DFT results

With r²SCAN, we obtain for an O vacancy near the interface of Al2O3 on As-terminated GaAs(001) (4.0 Å into the amorphous Al2O3 from interface 1, the upper As-terminated (001) face of GaAs against Al2O3, at a site bonded to 3 Al) (remark: one site in one model; one charge is only metastable; not converged with the cell's size; a lower structure may be missing; the same calculation in HSE06 missed its lab check) a +2/0 CTL relative to the GaAs VBM of -0.07 eV.
With TASK, we obtain for a near-interface H_i at the GaAs(110)/HfO2 interface (1.9 Å into the GaAs from interface 2, the lower (110) face of GaAs against HfO2, bonded to 1 As + 1 Ga at charge +1, bonded to 1 Ga at charge -1) (remark: one site in one model; one charge is only metastable; includes a wider rearrangement of the stack; not converged with the cell's size; the same calculation in HSE06 missed its lab check) a 0/-1 CTL relative to the GaAs VBM of -0.17 eV.